First-principles data

At the ωB97M-V/SMD//B3LYP-D4 with 12 explicit outer waters and a learned potential's vibrations level, the aqueous conversion of [Ti(C3H3O4)2(OH)2(H2O)] (octahedral, singlet, ligand bound by 3 carboxyl O, protonated at carboxyl O ×2) to [Ti(C3H2O4)(C3H3O4)(OH)(H2O)2] (octahedral, singlet, ligand bound by 3 carboxyl O, protonated at carboxyl O) (balanced by liquid water; ligand, in any protonation state: malonate) (remark: not checked against measurements; unsure by about 10 kJ/mol) shows a ΔG° at 25 °C of 2.0 kJ/mol. According to r2SCAN-D4/SMD//B3LYP-D4 with no outer waters, the aqueous conversion of [Co(HO2)(O2)(H2O)4] (octahedral, quintet, ligand bound by 2 O, protonated at O) to [Co(HO2)(O2)(H2O)3] (octahedral, singlet, ligand bound by 3 O, protonated at O) (balanced by liquid water; ligand, in any protonation state: peroxide) (remark: not checked against measurements; a ligand is largely a radical, so the oxidation state is only formal) has a ΔG° at 25 °C of 5.6 kJ/mol. According to PBE0-D3(BJ)/SMD//B3LYP-D4 with no outer waters, the aqueous conversion of [MoF6(H2O)] (capped trigonal prismatic, singlet) to [MoF6] (octahedral, singlet) (H₂O(l) used to balance the equation) (remark: not checked against measurements) has a ΔG° at 25 °C of -6.2 kJ/mol. According to PBE0-D3(BJ)/SMD//B3LYP-D4 with no outer waters, the aqueous conversion of [Ga(HCO3)(OH)(H2O)4]⁺ (octahedral, singlet, ligand bound by 1 O, protonated at O) to [Ga(HCO3)(OH)(H2O)3]⁺ (octahedral, singlet, ligand bound by 2 O, protonated at O) (balanced by liquid water; ligand, in any protonation state: carbonate) (remark: not checked against measurements) has a ΔG° at 25 °C of 8.6 kJ/mol. According to PBE0-D3(BJ)/SMD//B3LYP-D4 with no outer waters, the aqueous conversion of [Cu(C6H6O7)(H2O)3] (octahedral, doublet, ligand bound by 1 alcohol OH and 2 carboxyl O, protonated at carboxyl O and coordinated alcohol O) to [Cu(C6H6O7)(H2O)2] (square pyramidal, doublet, ligand bound by 1 alcohol O and 2 carboxyl O, protonated at carboxyl O ×2) (balanced by liquid water; ligand, in any protonation state: citrate) (remark: not checked against measurements) has a ΔG° at 25 °C of -1.8 kJ/mol. At the ωB97M-V/SMD//B3LYP-D4 with 12 explicit outer waters and a learned potential's vibrations level, the aqueous conversion of [Sc(HO2)(H2O)5]²⁺ (pentagonal bipyramidal, singlet, ligand bound by 1 O and 1 OH, protonated at coordinated O) to [Sc(HO2)(H2O)7]²⁺ (square antiprismatic, singlet, ligand bound by 1 O, protonated at O) (balanced by liquid water; ligand, in any protonation state: peroxide) (remark: not checked against measurements; unsure by about 10 kJ/mol) shows a ΔG° at 25 °C of 44.0 kJ/mol. At the r2SCAN-D4/SMD//B3LYP-D4 with no outer waters level, the aqueous conversion of [Cu(C3H5NO2S)(H2O)3] (square pyramidal, doublet, ligand bound by 1 amine N and 1 thiol S) to [Cu(C3H5NO2S)(H2O)2] (square planar, doublet, ligand bound by 1 amine N and 1 thiol S) (balanced by liquid water; ligand, in any protonation state: L-cysteinate) (remark: not checked against measurements) shows a ΔG° at 25 °C of 8.2 kJ/mol. At the ωB97M-V/SMD//B3LYP-D4 with 12 explicit outer waters and a learned potential's vibrations level, the aqueous conversion of [BiF2(OH)(H2O)2] (square pyramidal, singlet) to [BiF2(OH)(H2O)3] (octahedral, singlet) (H₂O(l) used to balance the equation) (remark: not checked against measurements; unsure by about 10 kJ/mol) shows a ΔG° at 25 °C of 13.0 kJ/mol. According to ωB97M-V/SMD//B3LYP-D4 with no outer waters, the aqueous conversion of [Hf(C2H3O2)2(OH)2(H2O)2] (pentagonal bipyramidal, singlet, ligand bound by 3 carboxyl O) to [Hf(C2H3O2)2(OH)2(H2O)] (pentagonal bipyramidal, singlet, ligand bound by 4 carboxyl O) (balanced by liquid water; ligand, in any protonation state: acetate) (remark: not checked against measurements) has a ΔG° at 25 °C of 2.1 kJ/mol. At the r2SCAN-D4/SMD//B3LYP-D4 with no outer waters level, the aqueous conversion of [Zn(C2H3O3)(H2O)4]⁺ (octahedral, singlet, ligand bound by 1 alcohol OH and 1 carboxyl O, protonated at coordinated alcohol O) to [Zn(C2H3O3)(H2O)3]⁺ (trigonal bipyramidal, singlet, ligand bound by 1 alcohol OH and 1 carboxyl O, protonated at coordinated alcohol O) (balanced by liquid water; ligand, in any protonation state: glycolate) (remark: not checked against measurements) shows a ΔG° at 25 °C of 8.8 kJ/mol. According to ωB97M-V/SMD//B3LYP-D4 with no outer waters, the aqueous conversion of [Al(C6H6O7)(H2O)3]⁺ (octahedral, singlet, ligand bound by 1 alcohol OH and 2 carboxyl O, protonated at carboxyl O and coordinated alcohol O) to [Al(C6H7O7)(OH)(H2O)4]⁺ (octahedral, singlet, ligand bound by 1 carboxyl O, protonated at alcohol O and carboxyl O ×2) (balanced by liquid water; ligand, in any protonation state: citrate) (remark: not checked against measurements) has a ΔG° at 25 °C of 42.7 kJ/mol. According to PBE0-D3(BJ)/SMD//B3LYP-D4 with no outer waters, the aqueous conversion of [Ni(C5H7NO4)(H2O)3] (octahedral, triplet, ligand bound by 1 amine N and 2 carboxyl O) to [Ni(C5H7NO4)(H2O)4] (octahedral, triplet, ligand bound by 1 amine N and 1 carboxyl O) (balanced by liquid water; ligand, in any protonation state: L-glutamate) (remark: not checked against measurements) has a ΔG° at 25 °C of 26.5 kJ/mol.